hybrid DFT (HSE06) run on gallium(III) phosphide, V_Ga–N_P pair, charge -2, spin 1/2, about C1 symmetry, nucleus: P with 3 Ga at 2.34 to 2.37 Å, with the most spin (remark: the isotropic part lacks core polarization) finished: isotropic ³¹P hyperfine coupling constant = 553 MHz, anisotropic part of the ³¹P hyperfine tensor, (A∥ − a_iso)/2 = 140 MHz
HSE06 (relaxed in HSE06) run on substitutional N on the O site in amorphous Ga-Zn-O (Ga:Zn = 2:1), at an O site originally bonded to Ga at 1.94 Å, Zn at 1.97 Å, Zn at 1.98 Å, Ga at 2.13 Å (remark: a learned potential made the glass; not checked against measurements, and a related check on crystals missed; one site in one model; includes a lasting rearrangement of the glass) finished: defect correlation energy U_eff = -0.81 eV
PBEsol ΔSCF on r2SCAN+rVV10 geometries run on OH-terminated anatase TiO2(001) (4.7 terminal OH nm⁻²), surface Ti atom (bonded to 6 O; 1.4 Å below the adsorbate-free surface's top heavy atom) beside the adsorbed product of the step O-Ti(OEt)3* + H2O → O-Ti(OH)(OEt)2* + EtOH (earlier: Ti(OEt)4 monomer binds at O-H and loses OEt as EtOH), coverage 0.78 per nm² (remark: its lab check passed, but had no case like this; the real surface's full reconstruction is left out; the product may have lower forms; less sure for a transition metal in a compound) finished: Ti 2p3/2 core-level shift with respect to the substrate line = -0.36 eV
DFT (r2SCAN) run on monoclinic hafnium dioxide [P2_1/c], S_O–Mg_Hf pair, charge -2, on the O site with 3 Hf at 2.04 to 2.14 Å, atom: S with 1 Mg at 2.32 Å, 4 Hf at 2.39 to 3.12 Å and 6 O at 2.74 to 2.94 Å, part of the defect finished: ground-state Bader charge of S = -1.20 e
harmonic transition-state theory on optB88-vdW//rev-vdW-DF2 run on decomposition of Co(CH2CHCH2)(CO)3* to Co(CH2CHCH)(CO)3* + H* over silicon-terminated CoSi2(111) with preadsorbed cobalt (6.1 atoms/nm²), 1.49 nm² cell (remark: the same calculation in rev-vdW-DF2 missed its lab check on clean surfaces' barriers; may be too fast, as any rise to the separated fragments isn't counted; further bonds break past the saddle) finished: log10 γ at 300 °C, γ = reaction probability per gas-surface collision = 0.0
DFT (r2SCAN) run on amorphous In-Zn oxide (In:Zn = 2:1), In atom (bonded to 5 O; 2.48 Å from the defect) at an O vacancy holding one H (charge -1; as H on metal; the missing O was bonded to 2 In and 2 Zn; nearest metals Zn at 2.1 Å, Zn at 2.2 Å, In at 2.5 Å, In at 2.5 Å and In at 3.2 Å) (remark: not checked against measurements; a learned potential made the glass; the structure isn't a minimum in HSE06; it may ionize in a larger cell; metals trap two of the electrons, and in HSE06 such forms are almost never as stable as charge +1; includes a lasting rearrangement of the glass; without the cell's charged background, about 0.2 eV higher per unit of positive charge; with the core hole its sign may differ) finished: initial-state In 1s core-level binding energy shift relative to the In average in the defect-free film = 0.41 eV, ΔE_B(In 1s, initial state) with respect to the same site in the defect-free cell = 0.18 eV
rev-vdW-DF2 + harmonic transition-state theory run on P in-diffusion at Al/Sc-terminated Al3Sc(111), 1.1 P atoms/nm², from its most stable site on the surface to that up to 2.15 Å deep (remark: not checked against measurements; the saddle leads to a state with a displaced host atom) finished: log10 of the rate coefficient in 1/s at 200 °C = -4.1, log10 of the rate coefficient in 1/s at 300 °C = -1.2, log10 of the rate coefficient in 1/s at 400 °C = 0.9
optB88-vdW on rev-vdW-DF2 geometries run on pristine (10-10) face of GaN, ordered monolayer of the alcohol C8H18O (R-OH → RO* + H*, R = octyl, H* on a surface anion) (remark: not checked against measurements; a small difference, which magnifies errors) finished: differential reaction energy per molecule from 2.43 to 3.04 molecules/nm² (negative = favorable) = -3.7 eV, differential reaction energy per molecule from 3.04 to 4.06 molecules/nm² (negative = favorable) = -3.4 eV
RPBE on r2SCAN geometries run on Ta5N6 [P6_3/mcm], Co_N center (remark: not checked against measurements) finished: E_sol(Co) vs. bulk Co and N2 = 2.92 eV
hybrid DFT (HSE06) run on nitrogen substituting for oxygen near the interface of amorphous Al2O3 on amorphous InGa3Zn2O8, 1.8 Å into the amorphous Al2O3 from interface 1, at a site bonded to 2 Al + 1 Ga (remark: one site in one model) finished: net spin magnetic moment in charge state 0 = 1 μB, shortest bond length of the N atom, to Al, charge state 0 = 1.950 Å, intrinsic atomic orbital (IAO) partial charge of N in charge state 0 = -0.69 e, largest atomic Hirshfeld spin population, on N, charge state 0 = 0.75 μB
r2SCAN+rVV10 on rescaled r2SCAN geometries run on Pt [Fm-3m], He migration by the interstitial mechanism (remark: not checked against measurements; run without spin, though r2SCAN would give the crystal moments; in at least one functional the barrier is too small to resolve) finished: migration energy for three-dimensional diffusion excluding zero-point energy = 0.02 eV, 3D diffusion barrier with r2SCAN zero-point correction = -0.01 eV
PBE0-D3(BJ) on r2SCAN+rVV10 geometries run on glassy GeO2, reaction Ge-O + CH3OH → Ge-OCH3 + H-O of one molecule with one Ge-O bond, at one 1.76 Å bond picked as typical, with the attacked Ge bonded to 4 O, and the leaving O to 2 Ge at an angle of 126° to the bond (remark: a learned potential made the glass; the attacked bond doesn't fully break) finished: calculated transition-state band gap at Γ = 4.97 eV, calculated cell bandgap at the Γ point after the reaction = 4.22 eV
DFT (r2SCAN) run on diffusion of the interstitial N along the Σ5 (310)[001] symmetric tilt grain boundary in CsCl-type RhAl (remark: not checked against measurements) finished: E_m along [001] = 0.51 eV, E_m along [1-30] = 2.45 eV, migration barrier along the easiest direction, referenced to bulk = 0.28 eV, migration barrier in the easiest direction minus the bulk's, plus the segregation energy = -2.47 eV
HSE06-D3(BJ)//r2SCAN+rVV10 run on β-Si3N4(0001) slab with 6.0 NH2 and 6.0 NH surface sites per nm², reaction N-Zr(NH2)2(NMe2)* + NH3 → N-Zr(NH2)3* + HNMe2 (co-reactant's ligand exchange; following N-H* + Zr(NMe2)4 → N-Zr(NMe2)3* + HNMe2 and then N-Zr(NMe2)3* + NH3 → N-Zr(NH2)(NMe2)2* + HNMe2 and then N-Zr(NH2)(NMe2)2* + NH3 → N-Zr(NH2)2(NMe2)* + HNMe2; the grafted Zr is bonded to one N, one NH and one NH2 of the surface), 1.50 nm² cell (remark: not checked against measurements) finished: energy of reaction ΔE_r (reactants and products both separated) = 0.23 eV, net energy change from isolated reactants to isolated products at the most favorable site examined = 0.17 eV, reaction energy from isolated reactants to adsorbed products (before desorption) = -0.19 eV, energy cost of releasing the product molecule from the surface into the gas phase = 0.43 eV
DFT (r2SCAN) run on B on Ta's site in amorphous TaB2, mean over sites (remark: not checked against measurements; a learned potential made the glass; sites were chosen for an easy hop of the host's atom) finished: hopping barrier to a neighbouring vacant Ta site = 0.95 eV
RPBE ΔSCF on r2SCAN+rVV10 geometries run on distorted form of the adsorbate-free c-TaN(100) surface, F atom (in CF2; bonded to C; one of 2 alike) of reacted CF3 (split into CF2 (on Ta) and F (on Ta)), coverage 0.65 per nm² (remark: not checked against measurements; the thin slab distorts; the surface is metastable, as it has a lower form; the slab is probably too thin, so it may be 0.4 eV off; other products may be lower) finished: F 1s BE shift (after adding the work function of the surface without adsorbates, reference: F attached to H in HF vapor) = -5.73 eV